Calculated properties

When an O atom (bonded to 2 In, 1 Ga and 1 Zn; 3.05 Å from the defect) at interstitial H (charge -1; as H on metal; nearest metals Zn at 1.6 Å, In at 1.9 Å, Zn at 2.9 Å, In at 3.1 Å and Ga at 3.2 Å) in amorphous InGaZnO₄ quenched at 270 K/ps is calculated with DFT (r2SCAN) (remark: such values missed their lab check; a learned potential made the glass; usually not the lowest form at this charge; the sign means little, as η is near 1), the ¹⁷O C_Q is 3.08 MHz and the quadrupole asymmetry parameter η is 0.90.